First-principles data

wurtz-stannite Li₂CdSnS₄ | r2SCAN meta-GGA | formation energy: -1.02 eV/atom
RbBiCl4 (space group Cmc21) | r²SCAN+rVV10 | formation energy: -1.61 eV/atom
LiTi2O4 (space group P2/m) | r²SCAN+U | formation energy: -3.00 eV/atom
AuIn5Se8 (space group P-42m) | r²SCANh | formation energy: -0.64 eV/atom